Simulation summary

According to r2SCAN+rVV10 with HSE06 band edges, Pmc2₁ AlGaN₂(100) [wurtzite (11-20)] contacted by R3̄m B₁₃C₂(011̄2) (remark: this method failed a lab check: a barrier's change between two metals on one substrate) has a Schottky barrier Φn of 1.85 eV and a Schottky barrier Φp of 2.53 eV. According to r2SCAN+rVV10 with HSE06 band edges, Fd3̄m Lu₂Ti₂O₇(100) contacted by I4/m Ta₄N₅(001) (remark: this method failed a lab check: a barrier's change between two metals on one substrate) has a Schottky barrier Φn of 1.15 eV and a Schottky barrier Φp of 3.12 eV. At the r2SCAN+rVV10 with HSE06 band edges level, I4/m Ta4N5(100) on C2/m Zn2V2O7(111) (remark: this method failed a lab check: a barrier's change between two metals on one substrate) shows a Schottky barrier Φn of 0.38 eV and a Schottky barrier Φp of 3.07 eV. According to r2SCAN with hybrid band edges, Si₃Ge with an amorphous Hf₀.₇Ta₀.₃O₂.₁₅ overlayer (remark: a learned potential made the glass; this method failed its lab check) has an electron barrier height of 1.363 eV and a hole barrier height of 3.481 eV. According to r2SCAN with HSE06 band edges, VP₄ in contact with β-Ga₂O₃(100) (remark: this method failed its lab check) has a Schottky barrier Φn of 1.43 eV and a Schottky barrier Φp of 2.76 eV. According to r2SCAN with hybrid band edges, 4H-SiC with an amorphous Hf₀.₉Sm₀.₁O₁.₉₅ overlayer (remark: a learned potential made the glass; this method failed a lab check: barrier for electrons; 4f levels left out) has an electron barrier height of 0.975 eV. According to r2SCAN with HSE06 band edges, NiAl on AlAs(001) (remark: this method failed a lab check: a barrier's change between two contacts on one III–V crystal; this method failed a lab check: a barrier's change between two nitrides or other such compounds on Si or Ge) has a Schottky barrier Φn of 0.95 eV and a Schottky barrier Φp of 1.05 eV. At the r2SCAN+rVV10 with HSE06 band edges level, I4/mcm Zr2Ni(101) on P-3m1 SrMg2As2(10-11) (remark: this method failed a lab check: a barrier's change between two metals on one substrate) shows a Schottky barrier Φn of 0.48 eV and a Schottky barrier Φp of 1.38 eV. According to r2SCAN with HSE06 band edges, NiAs₂ in contact with ZnO(0001) (remark: this method failed its lab check) has a Schottky barrier Φn of -0.09 eV and a Schottky barrier Φp of 2.59 eV. According to r2SCAN+rVV10 with HSE06 band edges, Zn(0001) on SiO2(0001) (quartz structure) has a Schottky barrier Φn of 2.36 eV. At the r2SCAN with HSE06 band edges level, TaSi2 on Si(111), with segregated As (remark: this method failed its lab check) shows a Schottky barrier Φn of 0.41 eV and a Schottky barrier Φp of 0.71 eV. According to r2SCAN+rVV10 with HSE06 band edges, F4̄3m CdSe(110) contacted by Im3̄m V(110) (remark: this method failed a lab check: a barrier's change between two metals on one substrate) has a Schottky barrier Φn of -0.41 eV and a Schottky barrier Φp of 1.80 eV. According to r2SCAN+rVV10 with HSE06 band edges, Pnma SrGd₂O₄(001) contacted by P4/nmm ZrSiS(001) (remark: this method failed a lab check: a barrier's change between two metals on one substrate; 4f levels left out) has a Schottky barrier Φn of 2.57 eV and a Schottky barrier Φp of 2.52 eV. According to r2SCAN+rVV10 with HSE06 band edges, the monolayer PtSe₂/Pt(110) interface (remark: this method failed a lab check: a barrier's change between two contacts, against spectra) has a Schottky barrier Φn of 1.107 eV and a Schottky barrier Φp of 0.634 eV. According to r2SCAN+rVV10 with HSE06 band edges, the monolayer MoSe₂/Pd(110) interface (remark: this method failed a lab check: a barrier's change between two contacts, against spectra) has a Schottky barrier Φn of 0.963 eV and a Schottky barrier Φp of 0.842 eV. At the r2SCAN with HSE06 band edges level, Hf in contact with Ge(001) shows a Schottky barrier Φn of 0.35 eV and a Schottky barrier Φp of 0.30 eV. Measurements on Hf on Ge find a Schottky barrier for electrons of 0.64 eV (300 K, n-type, highest reported value).